tetragonal Hf2ZrNbO8 (space group P-4m2), biaxial ε∥ = +1.2%, (001) plane
functional: PET-OMat-S (machine-learned potential)
elastic strain energy: 5.328 meV atom⁻¹
mean biaxial stress (tension positive): 6.227 GPa

orthorhombic HfGe2TiO8 (space group Pmm2), +1% [010] uniaxial strain
functional: PBE+D3(BJ)
elastic strain energy: 0.518 meV atom⁻¹
stress along the uniaxial loading direction (positive for tension): 1.747 GPa

orthorhombic LiHS (space group Ama2), [001]–[010] shear strain: +6.75%
functional: PBE+D3
elastic strain energy: 5.787 meV atom⁻¹
stress in shear: 1.800 GPa

zinc-blende SiGe (space group F-43m), +2% uniaxial strain along [111], other dimensions held
functional: PET-OMAD-S (machine-learned potential)
elastic strain energy: 4.210 meV atom⁻¹
stress along the uniaxial loading direction (positive for tension): 3.056 GPa

NiAs-type PtSn (space group P63/mmc), -1% uniaxial strain along [11-20]
functional: WC
remark: doubtful: it includes the strain energy of another functional's geometry
elastic strain energy: -0.470 meV atom⁻¹

orthorhombic Hf3Nb4 (space group Fmm2), -0.5% [010] uniaxial strain
functional: PET-OMat-S (machine-learned potential)
elastic strain energy: 0.135 meV atom⁻¹
stress along the uniaxial loading direction (positive for tension): -0.425 GPa

tetragonal Ba2HfPbO6 (space group P4/mmm), biaxial ε∥ = +3%, (001) plane
functional: DFT (PBE)
elastic strain energy: 22.41 meV atom⁻¹
mean biaxial stress (tension positive): 7.235 GPa

trigonal CdHgBe2S4 (space group P3m1), +0.75% [0001] uniaxial strain
functional: PET-OMat-S (machine-learned potential)
elastic strain energy: 0.418 meV atom⁻¹
stress along the uniaxial loading direction (positive for tension): 0.925 GPa

orthorhombic ordered Hf0.5Ti0.5Ge (space group Pmma), biaxial ε∥ = +2.4%, (001) plane
functional: DFT (PBEsol)
remark: doubtful
elastic strain energy: 12.56 meV atom⁻¹

WMo (space group Cmme), +3% biaxial strain in the (100) plane, other dimensions held
functional: DFT (PBEsol)
remark: doubtful
elastic strain energy: 55.70 meV atom⁻¹

monoclinic Al3B5N8 (space group Cm), +1% [100] uniaxial strain
functional: r2SCAN meta-GGA
elastic strain energy: 1.091 meV atom⁻¹
stress along the uniaxial loading direction (positive for tension): 5.042 GPa

monoclinic La4CuAlO8 (space group C2/m), +2.4% biaxial strain in (010), no Poisson relaxation
functional: DFT (PBEsol)
elastic strain energy: 13.31 meV atom⁻¹
mean biaxial stress (tension positive): 6.647 GPa

GaAl3PAs3 (space group Cm), -0.8% uniaxial strain along [010]
functional: GFN1-xTB (tight binding)
elastic strain energy: 0.384 meV atom⁻¹
stress along the uniaxial loading direction (positive for tension): -0.693 GPa

OsRuAl4 (space group C2/m), +2.4% shear strain between [010] and [100]
functional: DFT (PBEsol)
elastic strain energy: 4.472 meV atom⁻¹
stress in shear: 4.338 GPa

clinoenstatite (MgSiO3), +3.6% axial strain along [100] at fixed cross-section
functional: PET-OMat-S (machine-learned potential)
elastic strain energy: 9.334 meV atom⁻¹
stress along the uniaxial loading direction (positive for tension): 7.535 GPa

MnFeNi2 (space group I-4m2), -0.75% uniaxial strain along [100]
functional: MEAM (force field)
remark: not the ground state
elastic strain energy: 0.210 meV atom⁻¹
stress along the uniaxial loading direction (positive for tension): -0.753 GPa